{"formula": "S adsorbed on clean W(110), coverage 7.1 nm⁻²", "case": "in-plane supercell area: 0.85 nm2", "xc": "r2SCAN+rVV10", "mean Bader charge per added sulfur atom bonded to 3 W [e]": -0.80, "mean S-W bond length for added S bonded to 3 W [angstrom]": 2.430}
{"formula": "HCl-induced Ge–N bond rupture in the oxidized germanium nitride surface model GeF₃-NH₂ under aqueous conditions", "case": "extra explicit H2O: 3, etchant: 1 mol/L, preassociated, mechanism: associative", "xc": "ωB97M-V/SMD//B3LYP-D4", "remark": "this method missed its lab check", "electronic energy of the fourth transition state relative to the separated reactants (Ge-N breaks and 3 H transfers) [kJ/mol]": -64.1, "E_el(product complex) − E_el(separated reactants) [kJ/mol]": -146.2}